First-principles data

With optB88-vdW//rev-vdW-DF2, we obtain for the surface reaction CH3C(C)C(C)CHCHCC_ads → CH2C(C)C(C)CHCHCC_ads + H_ads on single-crystal Ru(0001) (remark: the same calculation in rev-vdW-DF2 missed its lab check) an activation energy from the adsorbed reactant of 0.89 eV.
With optB88-vdW//rev-vdW-DF2, we obtain for the reaction MoH2(EtCp)2* → MoH2(cyclo[C(CH2CH2)CHCHCHCH])(EtCp)* + H* on Mo(110) (remark: the same calculation in rev-vdW-DF2 missed its lab check; it probably has a faster way to split) an activation energy from the adsorbed reactant of 0.79 eV and an E_a,app (from the gas-phase reactant) of -3.80 eV.